Formula & Symmetry & Theory & Remark & Result \\
\hline
Au(111) on a LiH(100) substrate & - & r2SCAN+rVV10 with HSE06 band edges & this method failed a lab check: a barrier's change between two metals on one substrate & electron barrier 2.36 eV; hole barrier 1.60 eV \\
Im-3m W(100) on Fm-3m MgO(100) & - & r2SCAN+rVV10 with HSE06 band edges & this method failed a lab check: a barrier's change between two metals on one substrate & electron barrier 2.37 eV; hole barrier 4.32 eV \\
HgTh$_{6}$Te$_{5}$ & P4/mmm & r2SCAN+rVV10 & - & formation energy -1.0 eV per atom \\
I41/amd TiO2(112) on P41212 MgAs4(100) & - & r2SCAN+rVV10 & - & work of separation 0.533 J/m²; shortest distance across 1.97 Å; interface dipole 0.754 eV \\
SiO$_{2}$/HfO$_{2}$ (amorphous, dipole layer: Ba oxide) & - & r2SCAN & a learned potential made the glass & threshold shift -1.33 V; added thickness 3.11 Å; energy per cation from its crystalline oxide -1.42 eV \\
P-3m1 MgI2(0001) on P4/n SrBr2(110) & - & r2SCAN+rVV10 & - & work of separation 0.158 J/m²; shortest distance across 3.65 Å; interface dipole -0.368 eV \\
δ-NbN(100) deposited on WB(001) & - & r2SCAN+rVV10 & - & work of separation 3.95 J/m²; shortest distance across 2.44 Å; contact potential -1.37 eV \\
(113) TaNb$_{6}$W$_{3}$ surface & P2$_{1}$/m & r2SCAN & - & work function 4.7 eV \\
junction between In$_{x}$Ga$_{1-x}$As (x = 0.6875) and In$_{0.25}$Al$_{0.75}$As$_{0.875}$Sb$_{0.125}$ on In$_{0.625}$Al$_{0.375}$As(001) & - & HSE06 + SOC & - & electron barrier from the first layer into the second 0.938 eV; hole barrier from the first layer into the second 0.179 eV; calculated first layer's gap 0.464 eV; calculated second layer's gap 1.58 eV \\
Cr(110) on an YF$_{3}$(010) (β-YF3 type) substrate & - & r2SCAN+rVV10 & - & spacing 1.84 Å \\
Im-3m Mo(110) on P63mc MoN(10-10) & - & r2SCAN+rVV10 & - & work of separation 4.63 J/m²; shortest distance across 2.14 Å; contact potential 0.236 eV \\
LaSn$_{3}$(110) deposited on KBr(100), lattice match 2 & - & r2SCAN+rVV10 & this method failed a lab check: work of separation & work of separation 0.398 J/m² \\
I41/a CaMoO4(112) on I-42m Zr3GeO8(001), fit 2 & - & r2SCAN+rVV10 & - & work of separation 1.16 J/m²; shortest distance across 2.18 Å; interface dipole -0.572 eV \\
Zr2TaNb2Al15 & I4/mmm & r2SCAN & - & formation energy -0.4 eV per atom \\
amorphous Al0.5Hf0.5O1.07N0.46 on GaN & - & r2SCAN with hybrid band edges & a learned potential made the glass & hole barrier 0.150 eV \\
Ta(110) on a LaScO$_{3}$(100) (orthorhombic perovskite type) substrate & - & r2SCAN+rVV10 & - & spacing 1.41 Å \\